According to r2SCAN+U and HSE06, tetragonal HfMnO6Sn (P42nm, no. 102) (remark: signs depend on the cell's orientation) has a piezoelectric matrix element e15 (stress-charge form) of 0.05 C m⁻², a piezoelectric matrix element e31 (stress-charge form) of 0.11 C m⁻² and a piezoelectric matrix element e33 (stress-charge form) of -0.13 C m⁻².
At the r2SCAN+rVV10 and r2SCAN level, orthorhombic SSeSi (Ima2, no. 46) (remark: signs depend on the cell's orientation) shows a piezoelectric matrix element e15 (stress-charge form) of -0.01 C m⁻², a piezoelectric matrix element e24 (stress-charge form) of 0.02 C m⁻², a piezoelectric matrix element e31 (stress-charge form) of 0.00 C m⁻², a piezoelectric matrix element e32 (stress-charge form) of 0.00 C m⁻² and a piezoelectric matrix element e33 (stress-charge form) of -0.02 C m⁻².
At the DFT-r2SCAN level, CoNbSn half-Heusler (remark: signs depend on the cell's orientation) shows a piezoelectric matrix element e14 (stress-charge form) of -1.55 C m⁻².
At the DFT-r2SCAN level, orthorhombic Al2O5Ti (Cmc21, no. 36) (remark: signs depend on the cell's orientation) shows a piezoelectric matrix element e15 (stress-charge form) of -0.01 C m⁻², a piezoelectric matrix element e24 (stress-charge form) of 0.26 C m⁻², a piezoelectric matrix element e31 (stress-charge form) of 0.26 C m⁻², a piezoelectric matrix element e32 (stress-charge form) of -0.82 C m⁻² and a piezoelectric matrix element e33 (stress-charge form) of -0.09 C m⁻².
At the DFT-r2SCAN level, tetragonal GeO6SbSc (P42nm, no. 102) (remark: signs depend on the cell's orientation) shows a piezoelectric matrix element e15 (stress-charge form) of 0.13 C m⁻², a piezoelectric matrix element e31 (stress-charge form) of 0.05 C m⁻² and a piezoelectric matrix element e33 (stress-charge form) of -0.01 C m⁻².
At the r2SCAN+rVV10 and r2SCAN level, orthorhombic Ag3NbS2Se2 (Cmm2, no. 35) (remark: signs depend on the cell's orientation) shows a piezoelectric matrix element e15 (stress-charge form) of 0.04 C m⁻², a piezoelectric matrix element e24 (stress-charge form) of -0.05 C m⁻², a piezoelectric matrix element e31 (stress-charge form) of 0.04 C m⁻², a piezoelectric matrix element e32 (stress-charge form) of -0.05 C m⁻² and a piezoelectric matrix element e33 (stress-charge form) of -0.01 C m⁻².
According to DFT-r2SCAN, monoclinic ordered In0.5Ga1.5O3 (Cm, no. 8) (remark: signs depend on the cell's orientation) has a piezoelectric matrix element e11 (stress-charge form) of -1.20 C m⁻², a piezoelectric matrix element e12 (stress-charge form) of -2.45 C m⁻², a piezoelectric matrix element e13 (stress-charge form) of -0.81 C m⁻², a piezoelectric matrix element e15 (stress-charge form) of 0.08 C m⁻², a piezoelectric matrix element e24 (stress-charge form) of 1.21 C m⁻² and a piezoelectric matrix element e26 (stress-charge form) of 0.00 C m⁻².
According to DFT-r2SCAN, BeSnN2 (Pna21) (remark: signs depend on the cell's orientation) has a piezoelectric matrix element e15 (stress-charge form) of 0.28 C m⁻², a piezoelectric matrix element e24 (stress-charge form) of 0.19 C m⁻², a piezoelectric matrix element e31 (stress-charge form) of 0.30 C m⁻², a piezoelectric matrix element e32 (stress-charge form) of 0.50 C m⁻² and a piezoelectric matrix element e33 (stress-charge form) of -0.93 C m⁻².
At the DFT-r2SCAN level, orthorhombic InS5ScSr2 (Cmc21, no. 36) (remark: signs depend on the cell's orientation) shows a piezoelectric matrix element e15 (stress-charge form) of 0.24 C m⁻², a piezoelectric matrix element e24 (stress-charge form) of 0.22 C m⁻², a piezoelectric matrix element e31 (stress-charge form) of 0.22 C m⁻², a piezoelectric matrix element e32 (stress-charge form) of 0.41 C m⁻² and a piezoelectric matrix element e33 (stress-charge form) of 0.69 C m⁻².
According to DFT-r2SCAN, tetragonal O5SSn2 (P-421c, no. 114) (remark: signs depend on the cell's orientation) has a piezoelectric matrix element e14 (stress-charge form) of -0.15 C m⁻² and a piezoelectric matrix element e36 (stress-charge form) of 0.09 C m⁻².
According to r2SCAN+rVV10 and r2SCAN, BaBi2F12 (P1) (remark: signs depend on the cell's orientation) has a piezoelectric matrix element e31 (stress-charge form) of -0.14 C m⁻², a piezoelectric matrix element e32 (stress-charge form) of 0.00 C m⁻², a piezoelectric matrix element e33 (stress-charge form) of -0.29 C m⁻², a piezoelectric matrix element e34 (stress-charge form) of 0.20 C m⁻², a piezoelectric matrix element e35 (stress-charge form) of 0.37 C m⁻² and a piezoelectric matrix element e36 (stress-charge form) of -0.08 C m⁻².
According to DFT-r2SCAN, tetragonal Ag2F2SSr2Te (P4mm, no. 99) (remark: signs depend on the cell's orientation) has a piezoelectric matrix element e15 (stress-charge form) of 0.05 C m⁻², a piezoelectric matrix element e31 (stress-charge form) of 0.01 C m⁻² and a piezoelectric matrix element e33 (stress-charge form) of 0.05 C m⁻².